DFT results

In2 O6 W1 (P321), neutral O vacancy (VO) | r2SCANh | change in net magnetic moment per vacancy: 0.00 μ_B
Hf1 Li1 S6 Sc1 Zr1 (C2), neutral S vacancy (VS) | r2SCAN+rVV10 | change in net magnetic moment per vacancy: 0.00 μ_B